DFT results

formula & system & functional & remark & ⁶⁷Zn quadrupolar coupling constant C_Q [MHz] \\
\hline
amorphous InGaZnO4 & Zn atom (bonded to 4 O; 2.95 Å from the defect) at an O vacancy (charge +2; the missing O was bonded to 1 In, 1 Ga and 1 Zn; nearest metals In at 2.1 Å, Zn at 2.2 Å, Ga at 2.4 Å, Zn at 2.9 Å and Zn at 3.0 Å) & HSE06 on r2SCAN geometries & such values missed their lab check; a learned potential made the glass & 23.4 \\